DFT results

DFT-r2SCAN run on Cu2 In1 Y5 [I4/mcm, #140] finished: ρλ along the worst axis = 23.8 ×10⁻¹⁶ Ω m², transport spin polarization = -7 %
DFT-r2SCAN run on BaAg4 [Fmmm] finished: ρλ along the worst axis = 51.2 ×10⁻¹⁶ Ω m²
DFT-r2SCAN run on Fe3Ni2Pd3 [Pmmm] finished: ρλ along the worst axis = 13.0 ×10⁻¹⁶ Ω m², transport spin polarization = 62 %
DFT-r2SCAN run on Au1 Pt1 Rh1 Zn3 Zr3 [P6̄, #174] finished: ρλ along the worst axis = 30.9 ×10⁻¹⁶ Ω m²